tetragonal ZrVW in P4/nmm, cell parameters taken from TiVW; GGA-PBEsol; c-axis resistivity scaling figure of merit (ρ0λ): 10.55 10⁻¹⁶ Ω m²
HfZrB4 in P6/mmm; r²SCAN; c-axis resistivity scaling figure of merit (ρ0λ): 25.90 10⁻¹⁶ Ω m²
tetragonal MgNiP in P4/nmm; r²SCAN; c-axis resistivity scaling figure of merit (ρ0λ): 17.62 10⁻¹⁶ Ω m²
BaZnCu in P-6m2, on the lattice of BaAuCu; GGA-PBEsol; c-axis resistivity scaling figure of merit (ρ0λ): 15.43 10⁻¹⁶ Ω m²
BaMg3La2 in P4/mmm; r²SCAN; c-axis resistivity scaling figure of merit (ρ0λ): 26.41 10⁻¹⁶ Ω m²
RhPdZnGe in P4mm; GGA-PBEsol; c-axis resistivity scaling figure of merit (ρ0λ): 19.19 10⁻¹⁶ Ω m²
SrMg3La2 in P4/mmm; r²SCAN; c-axis resistivity scaling figure of merit (ρ0λ): 29.47 10⁻¹⁶ Ω m²
tetragonal TaW₂Nb₂ in I4/mmm; r²SCAN; c-axis resistivity scaling figure of merit (ρ0λ): 8.758 10⁻¹⁶ Ω m²
CuAg3 in P-6m2; r²SCAN; c-axis resistivity scaling figure of merit (ρ0λ): 8.999 10⁻¹⁶ Ω m²
tetragonal Sc₂Ag₃ in I4/mmm; r²SCAN; c-axis resistivity scaling figure of merit (ρ0λ): 13.09 10⁻¹⁶ Ω m²
HfNi2Si2 in I4/mmm; GGA-PBEsol; c-axis resistivity scaling figure of merit (ρ0λ): 7.107 10⁻¹⁶ Ω m²
tetragonal LaIr₂Ga₂ in I4/mmm; r²SCAN; c-axis resistivity scaling figure of merit (ρ0λ): 9.171 10⁻¹⁶ Ω m²